Calculated properties

compound, space group, case, theory, result
TaCuCoAl, "P4mm, tetragonal", -, DFT-PBEsol, volume 13.0 Å³ per atom
Sr₂HfGeO₆, "Fm-3m, cubic", at the lattice parameters of Sr₂HfSnO₆, B3LYP, calculated smallest direct gap 5.329 eV
Hf8C5, R-3m, on the lattice of Ti8C5, DFT-PBEsol, calculated band gap 0.00 eV
CsNaF₂, "P4/mmm, tetragonal", -, HSE06@PBE, calculated band gap 5.87 eV